At the PBEsol level, InGaSb2 [I-42d] shows a volume of 31.4 Å³/atom.
At the r2SCAN level, tetragonal Ir$_{5}$Ru$_{4}$ [I4/mmm] shows a volume of 13.9 Å³/atom.
At the r2SCAN level, rhombohedral Ni$_{3}$Sn$_{2}$Zr$_{2}$ [R3m] shows a volume of 17.0 Å³/atom.
According to r2SCAN, monoclinic BeCd$_{4}$MgS$_{3}$Te$_{3}$ [Cm] has a volume of 27.3 Å³/atom.
According to PBEsol, tetragonal InMg$_{2}$Pd [P4/mmm] has a volume of 18.2 Å³/atom.
According to r2SCAN, monoclinic Ga$_{2}$In$_{3}$Mg$_{4}$ [C2/m] has a volume of 21.4 Å³/atom.
According to r2SCAN, tetragonal NiPtSi$_{4}$ [P4/mmm] has a volume of 14.5 Å³/atom.
According to MACE-MPA-0 (machine-learned potential), In5PdY2Dy [Amm2, no. 38] has a volume of 24.6 Å³/atom.
According to SevenNet-l3i5 (machine-learned potential), Au8Sn [I4/mmm] has a volume of 18.8 Å³/atom.
According to HSE06, tetragonal Cs$_{3}$FH$_{2}$ [I4/mmm] has a volume of 30.6 Å³/atom.
According to r2SCAN, monoclinic ordered In$_{0.6}$Al$_{0.4}$P [C2] has a volume of 23.4 Å³/atom.
At the PBEsol level, monoclinic CrMnRu$_{2}$ [C2/m] shows a volume of 12.8 Å³/atom.
At the r2SCAN level, monoclinic Ag$_{2}$Cu$_{3}$F$_{8}$ [C2/m] shows a volume of 13.7 Å³/atom.
At the HSE06 level, KTlInTiCl6 [R3] shows a volume of 31.0 Å³/atom.
According to HSE06, trigonal Ga$_{6}$O$_{18}$Sc$_{5}$Y [P3] has a volume of 11.1 Å³/atom.
At the PBEsol level, Si8C2Sn5Ge [I-42m] shows a volume of 21.1 Å³/atom.